DFT results

r2SCAN gives MgTi4N4 in I4/mmm (spin-orbit: if heavy) a lowest principal value of ρ_e-ph at 300 K from r2SCAN with any correction for spin-orbit interaction of 19.68 micro-ohm cm, a resistivity anisotropy ρ_max/ρ_min (r2SCAN, with any spin-orbit correction) of 6.12, a r2SCAN Ziman electron-phonon resistivity at 77 K, SOC-corrected where applicable of 1.97 micro-ohm cm, a relative increase in electron-phonon resistivity with temperature at 300 K in r²SCAN (spin-orbit correction included, if any) of 0.439 % per K, a Drude momentum relaxation time of electrons at 300 K in r2SCAN, with any spin-orbit coupling correction included of 5.6 fs and a ħω_p (r2SCAN, incl. any SOC correction) of 5.64 eV. r2SCAN predicts that TiBeGe in P6_3/mmc (spin-orbit: if heavy) has a lowest principal value of ρ_e-ph at 300 K from r2SCAN with any correction for spin-orbit interaction of 16.59 micro-ohm cm, a resistivity anisotropy ρ_max/ρ_min (r2SCAN, with any spin-orbit correction) of 1.18, a r2SCAN Ziman electron-phonon resistivity at 77 K, SOC-corrected where applicable of 1.71 micro-ohm cm, a relative increase in electron-phonon resistivity with temperature at 300 K in r²SCAN (spin-orbit correction included, if any) of 0.413 % per K, a Drude momentum relaxation time of electrons at 300 K in r2SCAN, with any spin-orbit coupling correction included of 33.2 fs and a ħω_p (r2SCAN, incl. any SOC correction) of 2.83 eV. r2SCAN predicts that Sc3S4 in Pm-3m (spin-orbit: if heavy) has a lowest principal value of ρ_e-ph at 300 K from r2SCAN with any correction for spin-orbit interaction of 22.62 micro-ohm cm, a resistivity anisotropy ρ_max/ρ_min (r2SCAN, with any spin-orbit correction) of 1.00, a r2SCAN Ziman electron-phonon resistivity at 77 K, SOC-corrected where applicable of 1.82 micro-ohm cm, a relative increase in electron-phonon resistivity with temperature at 300 K in r²SCAN (spin-orbit correction included, if any) of 0.405 % per K, a Drude momentum relaxation time of electrons at 300 K in r2SCAN, with any spin-orbit coupling correction included of 15.0 fs and a r2SCAN plasma frequency of 3.80 eV. r2SCAN predicts that CaNbPd6 in Fm-3m (spin-orbit: if heavy) has a lowest principal value of ρ_e-ph at 300 K from r2SCAN with any correction for spin-orbit interaction of 6.61 micro-ohm cm, a resistivity anisotropy ρ_max/ρ_min (r2SCAN, with any spin-orbit correction) of 1.00, a r2SCAN Ziman electron-phonon resistivity at 77 K, SOC-corrected where applicable of 1.09 micro-ohm cm, a relative increase in electron-phonon resistivity with temperature at 300 K in r²SCAN (spin-orbit correction included, if any) of 0.357 % per K, a Drude momentum relaxation time of electrons at 300 K in r2SCAN, with any spin-orbit coupling correction included of 46.3 fs and a ħω_p (r2SCAN, incl. any SOC correction) of 4.00 eV. r2SCAN gives Ti3B4N in R-3m (spin-orbit: if heavy) a lowest principal value of ρ_e-ph at 300 K from r2SCAN with any correction for spin-orbit interaction of 17.65 micro-ohm cm, a resistivity anisotropy ρ_max/ρ_min (r2SCAN, with any spin-orbit correction) of 1.38, a r2SCAN Ziman electron-phonon resistivity at 77 K, SOC-corrected where applicable of 1.05 micro-ohm cm, a phonon-limited temperature coefficient of resistivity α (300 K) of 0.482 % per K, a Drude momentum relaxation time of electrons at 300 K in r2SCAN, with any spin-orbit coupling correction included of 10.1 fs and a ħω_p (r2SCAN, incl. any SOC correction) of 4.73 eV. r2SCAN predicts that NbSiB in Cmcm (spin-orbit: if heavy) has a lowest principal value of ρ_e-ph at 300 K from r2SCAN with any correction for spin-orbit interaction of 7.05 micro-ohm cm, a resistivity anisotropy ρ_max/ρ_min (r2SCAN, with any spin-orbit correction) of 2.01, a r2SCAN Ziman electron-phonon resistivity at 77 K, SOC-corrected where applicable of 0.56 micro-ohm cm, a relative increase in electron-phonon resistivity with temperature at 300 K in r²SCAN (spin-orbit correction included, if any) of 0.466 % per K, a Drude momentum relaxation time of electrons at 300 K in r2SCAN, with any spin-orbit coupling correction included of 35.1 fs and a ħω_p (r2SCAN, incl. any SOC correction) of 3.82 eV. r2SCAN gives Si12BC11 in P3m1 (spin-orbit: if heavy) a lowest principal value of ρ_e-ph at 300 K from r2SCAN with any correction for spin-orbit interaction of 73.84 micro-ohm cm, a resistivity anisotropy ρ_max/ρ_min (r2SCAN, with any spin-orbit correction) of 12.83, a r2SCAN Ziman electron-phonon resistivity at 77 K, SOC-corrected where applicable of 6.39 micro-ohm cm, a phonon-limited temperature coefficient of resistivity α (300 K) of 0.510 % per K, a Drude momentum relaxation time of electrons at 300 K in r2SCAN, with any spin-orbit coupling correction included of 9.9 fs and a ħω_p (r2SCAN, incl. any SOC correction) of 2.15 eV. r2SCAN gives ScMgB4 in P6/mmm (spin-orbit: if heavy) a lowest principal value of ρ_e-ph at 300 K from r2SCAN with any correction for spin-orbit interaction of 9.93 micro-ohm cm, a resistivity anisotropy ρ_max/ρ_min (r2SCAN, with any spin-orbit correction) of 3.45, a r2SCAN Ziman electron-phonon resistivity at 77 K, SOC-corrected where applicable of 0.31 micro-ohm cm, a phonon-limited temperature coefficient of resistivity α (300 K) of 0.574 % per K, a Drude momentum relaxation time of electrons at 300 K in r2SCAN, with any spin-orbit coupling correction included of 17.7 fs and a ħω_p (r2SCAN, incl. any SOC correction) of 4.61 eV.